DFT results

InGaZnO<sub>4</sub> [P2/m], gallium-site tin neighboring the oxygen self-interstitial, Ga and Zn ordered in rows, charge -1, atom: Zn with 6 O at 1.88 to 2.30 Å, 1.9 Å from the defect | PBEsol ΔSCF on r²SCAN geometries (remark: such values missed their lab check, which had only other elements) | Zn 2p binding energy shift with respect to the pristine bulk -0.81 eV